DFT results

Task: estimate the DFT (PBE) result for HfSeO5 (space group Pnma).
Answer: conduction-band effective mass 0.64 m₀

Q: What does DFT (PBE) give for tetragonal Mo1 O6 W1 (space group P4mm) (remark: doubtful: the gap is so narrow that the bands may be inverted)?
A: The conduction-band effective mass is 0.23 m₀.

Task: estimate the revPBE result for tetragonal Al1 Lu2 O6 Y1 (space group I4/m) (lattice parameters set to Lu<sub>2</sub>ScAlO<sub>6</sub> values).
Answer: conduction-band effective mass 1.01 m₀

Q: What does GFN1-xTB (tight binding) give for monoclinic S2 Zr1 (space group P2<sub>1</sub>/c) (remark: doubtful)?
A: The conduction-band effective mass is 3.21 m₀.

Task: estimate the DFT-LDA result for rhombohedral Bi1 S1 Sb1 Te2 (space group R3m).
Answer: conduction-band effective mass 0.25 m₀

Q: What does r2SCAN meta-GGA give for orthorhombic Al3 As2 P1 (space group Imm2) (-1.5% strain applied along the [010] axis)?
A: The conduction-band effective mass is 0.32 m₀.

Task: estimate the DFT-LDA result for tetragonal Hf1 O4 Zr1 (space group I4<sub>1</sub>/a).
Answer: conduction-band effective mass 0.77 m₀

Q: What does DFT (PBE) give for CsRbF2 (space group P4/mmm)?
A: The conduction-band effective mass is 0.46 m₀.